HSE06 gives the (111) surface of YbIn3 (Pm-3m) (5.3 Å film) a computed E_gap of 0.00 eV. HSE06 gives a (110) film of GdPdBi (about 12 Å thick, with La for the outermost Gd) a computed E_gap of 0.00 eV. AM05 predicts that MgPb2SnSe2S2 (P21/m, monoclinic) has a computed E_gap of 0.41 eV. HSE06 predicts that the (11-20) surface of YInSe3 (R3c) (14.1 Å film) has a computed E_gap of 1.71 eV.